crystal & case & functional & result \\
\hline
HF/Si(100) at a coverage of 5.1 HF per nm² (starting from the clean p(2×2) buckled-dimer surface) & recoil ejection of H from the surface, outermost H coordinated to 1 Si of the surface, one run after a 3.707 eV kick straight out along the normal, lateral cell area 1.18 nm², 0 K & r²SCAN molecular dynamics & height gained by the hydrogen atom after 2.14 fs 0.53 angstrom; height gained by the hydrogen atom after 4.98 fs 1.05 angstrom; height gained by the hydrogen atom after 9.32 fs 1.56 angstrom; height gained by the hydrogen atom after 15.59 fs 2.05 angstrom \\
a single Zn adatom on bare α-quartz SiO2(0001), closed by siloxane bridges & - & r²SCAN+rVV10 & nearest-neighbor O distance at the lowest-energy site 3.49 angstrom; elevation above the unadsorbed surface's outermost atom at the energetically lowest site 2.86 angstrom; atoms-in-molecules (AIM) charge at the lowest-energy site 0.03 e; unsigned Hirshfeld spin moment of the adatom in its ground-state adsorption site 0.00 Bohr magnetons \\